Calculated properties

r2SCAN gives gold-site zirconium (ZrAu) in hexagonal Au2Nb in P6/mmm (5.56% Zr) a mean distance from the doped site to its 11 nearest neighbours of 2.884 Å and a change in volume per atom of 1.063 %.
LDA gives a 2D sheet of rhombohedral Mn3CrTe8 in R-3m (2 layers) a net moment of 0.94 μB per atom.
r2SCAN gives neutral antisite cobalt on the aluminum sublattice (CoAl) in cubic AlNiCoFe in F-43m (32-atom cell, from the pure elements) a defect formation energy of 1.45 eV.
r2SCAN predicts that a neutral antimony-site vacancy (VSb) in cubic GaRhSb in F-43m (24-atom cell, from the pure elements) has a defect formation energy of 2.31 eV.
r2SCAN gives a neutral rhodium-site vacancy (VRh) in monoclinic Rh4Ru in C2/m (30-atom cell) a mean outward shift of the defect site's first shell of neighbours of -0.037 Å and a largest shift of a host atom of 0.082 Å.
PET-OMat-S (machine-learned potential) predicts that a (100)-oriented monoclinic ZnCaP surface in C2/m (9.6 Å film) has a surface energy of 0.77 J/m².
HSE06 gives hexagonal Sn3Pt2RhLa3 in P-62m a density of states within about 0.2 eV of the Fermi level of 0.267 states/eV per atom.
PBEsol gives a (010)-oriented monoclinic In3BiSe6 surface in P2_1/m (8.3 Å film) an ionization potential of 5.79 eV.
HSE06 predicts that a thin film exposing the (110) face of Zn2CaSr3 (about 8 Å thick, with Cd for the outermost Ca) has a work function of 2.61 eV.
HSE06 predicts that tetragonal Ba8Sb5Te in I-4 has a density of states within about 0.4 eV of the Fermi level of 0.651 states/eV per atom.
r2SCAN predicts that neutral antisite scandium on the aluminum sublattice (ScAl) (8-fold site) in tetragonal Al3MoSc4 in I4/mmm (32-atom cell, from the pure elements) has a defect formation energy of 1.78 eV.
HSE06 gives a neutral interstitial oxygen atom (O_i) in rhombohedral AlFe3Y2 in R-3m (24-atom cell, from the pure elements) (remark: doubtful: it includes the strain energy of another functional's geometry) a defect formation energy of -3.42 eV.